Computed values

formula & system & method & remark & initial-state ΔBE(O 1s) vs. the O mean in the defect-free film [eV] & O 1s binding energy shift without final-state effects, relative to the same atom in the absence of the defect [eV] \\
\hline
amorphous InGaZnO4 of low density (4.75 g/cm³) & O atom (bonded to 1 In, 1 Ga and 1 Zn; 2.78 Å from the defect) at interstitial H (charge -1; as H on metal; nearest metals Zn at 1.7 Å, In at 1.8 Å, Zn at 2.9 Å, In at 3.2 Å and Ga at 3.3 Å) & DFT-r2SCAN & not checked against measurements; a learned potential made the glass; usually not the lowest form at this charge; without the cell's charged background, about 0.2 eV higher per unit of positive charge; with the core hole its sign may differ & 0.09 & -0.02 \\